Within r²SCAN, a Ga atom (bonded to 5 O; to 4 O without the defect; 3.70 Å from the defect) at interstitial H (charge -1; as H on metal; nearest metals Ga at 1.6 Å, Zn at 1.8 Å, Ga at 3.0 Å, Ga at 3.1 Å and Ga at 3.2 Å) in amorphous oxide of Ga and Zn in the atomic ratio 2:1 (remark: not checked against measurements; a learned potential made the glass; usually not the lowest form at this charge; includes a lasting rearrangement of the glass; without the cell's charged background, about 0.2 eV higher per unit of positive charge; with the core hole its sign may differ) is found to have an initial-state Ga 1s binding energy relative to the average for gallium in the defect-free film of -0.39 eV and a change in the atom's initial-state Ga 1s binding energy on introducing the defect of -0.56 eV.
Within r²SCAN, a Ga atom (bonded to 4 O; 3.02 Å from the defect) at an O vacancy with one H 2.2 Å away (charge -1; as H on metal; the missing O was bonded to 2 Ga and 1 Zn; the metals nearest to the vacant site are Ga at 1.4 Å, Ga at 1.6 Å, Zn at 2.4 Å, Ga at 2.7 Å and Zn at 3.1 Å) in amorphous oxide of Ga and Zn in the atomic ratio 5:1 (remark: not checked against measurements; a learned potential made the glass; metals trap two of the electrons; without the cell's charged background, about 0.2 eV higher per unit of positive charge; with the core hole its sign may differ) is found to have an initial-state Ga 1s binding energy relative to the average for gallium in the defect-free film of -0.07 eV and a change in the atom's initial-state Ga 1s binding energy on introducing the defect of -0.01 eV.
A Ga atom (with a share of the trapped electrons; neighbours O at 1.89, 1.90 and 1.93 Å; nearest metal Ga at 2.56 Å; 1.77 Å from the defect) at an O vacancy (charge 0; the missing O was bonded to 3 Ga; nearest metals Ga at 1.5 Å, Ga at 1.8 Å, Ga at 2.4 Å, Ga at 2.9 Å and In at 3.6 Å) in amorphous oxide of In and Ga in the atomic ratio 1:5 was studied in r²SCAN (remark: not checked against measurements; a learned potential made the glass; with the core hole its sign may differ), where its initial-state Ga 1s binding energy relative to the average for gallium in the defect-free film equals -0.24 eV and its change in the atom's initial-state Ga 1s binding energy on introducing the defect equals -0.13 eV.
Within r²SCAN, a Ga atom (bonded to 4 O; to 5 O without the defect; 3.37 Å from the defect) at an O vacancy holding two H (charge 0; as two H on metals; the missing O was bonded to 3 Ga; nearest metals Ga at 1.9 Å, Ga at 2.2 Å, Ga at 2.6 Å, Ga at 2.7 Å and Ga at 2.9 Å) in amorphous Ga2O3 (remark: not checked against measurements; a learned potential made the glass; with the core hole its sign may differ) is found to have an initial-state Ga 1s binding energy relative to the average for gallium in the defect-free film of 0.26 eV and a change in the atom's initial-state Ga 1s binding energy on introducing the defect of 0.13 eV.